{"formula": "PdAg2Au", "sg": "P4/mmm", "xc": "r2SCAN meta-GGA", "remark": "metallic, and in good metals electrons carry most of the heat", "Pugh's ratio B/G": 3.81, "speed of longitudinal sound waves [km s⁻¹]": 3.74, "S-wave velocity V_S [km s⁻¹]": 1.65, "average sound velocity [km s⁻¹]": 1.86, "Debye temperature (Θ_D) [K]": 217, "κ_min [W/m·K]": 0.60}
{"formula": "Pr2Ni7P4", "sg": "Pmn2_1", "xc": "r2SCAN meta-GGA", "reflectance at 450 nm [%]": 43, "reflectance at 550 nm [%]": 47, "reflectance at 633 nm [%]": 49, "reflectance at 650 nm [%]": 50}
{"formula": "Mg14CdZnO16", "sg": "P4/mmm", "xc": "r2SCAN meta-GGA", "CBM effective mass [m0]": 0.36}
{"formula": "Na2ZnSi2O6", "sg": "C2/c", "xc": "r2SCAN meta-GGA", "B_0 [GPa]": 77}
{"formula": "Pd2Pt5P2", "sg": "P-1", "xc": "r2SCAN meta-GGA", "palladium 4d occupation number per atom": 9.2, "band center ε_4d − E_F of occupied Pd states [eV]": -2.89, "platinum 5d occupation number per atom": 8.9, "band center ε_5d − E_F of occupied Pt states [eV]": -3.40, "phosphorus 3p occupation number per atom": 3.3, "band center ε_3p − E_F of occupied P states [eV]": -6.05}
{"formula": "CaLaY2As4", "sg": "P2/m", "xc": "r2SCAN+rVV10", "Ca 3d partial density of states at the Fermi level per eV per Ca atom": 0.23, "La 5d partial density of states at the Fermi level per eV per La atom": 0.22, "La 4f partial density of states at the Fermi level per eV per La atom": 0.084, "Y 4d partial density of states at the Fermi level per eV per Y atom": 0.16, "As 4s partial density of states at the Fermi level per eV per As atom": 0.003, "As 4p partial density of states at the Fermi level per eV per As atom": 0.71}
{"formula": "Rh2TaSi", "sg": "I4/mmm", "xc": "r2SCAN meta-GGA", "D(E_F) with spin-orbit interaction [per eV per atom]": 0.59, "cohesive energy E_c including the spin-orbit interaction [eV atom⁻¹]": 6.32}
{"formula": "Sr5Cd2Sb5F", "sg": "Cmcm", "xc": "r2SCAN+rVV10", "threshold photon energy ħω_ib for interband absorption [eV]": 1.08, "solar absorptivity of the opaque material [%]": 66, "luminous transmittance T_lum for a 10 nm thin film [%]": 41, "width of the photon-energy range with hyperbolic dispersion [eV]": 0.00, "mean imaginary part of the interband dielectric function from 800 to 2500 nm": 0.96}
{"formula": "NaCuPS4", "sg": "I4/mcm", "xc": "r2SCAN meta-GGA", "formation energy [eV atom⁻¹]": -0.59}
{"formula": "Hf8Pd3Cu", "sg": "P4/mmm", "xc": "r2SCAN meta-GGA", "hafnium 5d occupation number per atom": 3.0, "band center ε_5d − E_F of occupied Hf states [eV]": -1.82, "palladium 4d occupation number per atom": 9.2, "band center ε_4d − E_F of occupied Pd states [eV]": -3.91, "copper 3d occupation number per atom": 9.7, "band center ε_3d − E_F of occupied Cu states [eV]": -3.37}
{"formula": "CaAlIrO6", "sg": "P-31c", "xc": "r2SCAN meta-GGA", "theoretical E_gap [eV]": 0.00}
{"formula": "Pd3Pt2Au3", "sg": "Immm", "xc": "r2SCAN meta-GGA", "average Pd Bader charge [e]": 0.11, "average Pt Bader charge [e]": -0.09, "average Au Bader charge [e]": -0.05}